Computed values

With DFT (r2SCAN), we obtain for hexagonal Zr3Cu4Ge2 in P-62m a density of 7.85 g/cc, a decomposition energy ΔE_d (compound minus competing phases) of -20 meV per atom, an atomisation energy per atom of 5.02 eV per atom and a D(E_F) of 0.36 per eV per atom. With r2SCAN+rVV10, we obtain for monoclinic barium hexathiodiphosphate(IV) (Ba2P2S6) in P21/c a density of 3.44 g/cc, a decomposition energy ΔE_d (compound minus competing phases) of -64 meV per atom and an atomisation energy per atom of 4.40 eV per atom. Calculations on SrAlTcO6 in P312 with DFT (r2SCAN) yield a density of 4.39 g/cc, a decomposition energy ΔE_d (compound minus competing phases) of 131 meV per atom and an atomisation energy per atom of 5.55 eV per atom. With DFT (r2SCAN), we obtain for tetragonal CaRhGeH in P4/nmm a density of 5.57 g/cc, a decomposition energy ΔE_d (compound minus competing phases) of 25 meV per atom, an atomisation energy per atom of 4.20 eV per atom and a D(E_F) of 0.19 per eV per atom.